Calculated properties

Compound, Symmetry, Method, Electron effective mass [m_e]
KLaTeS, R3m, r²SCAN+rVV10, 0.68
Rb3Tb2DyO6, C2/m, r²SCAN, 0.59
monoclinic FeOsTe4, P2/m, r²SCAN, 1.40
orthorhombic HgNaO4Re, Cmcm, r²SCAN+rVV10, 2.70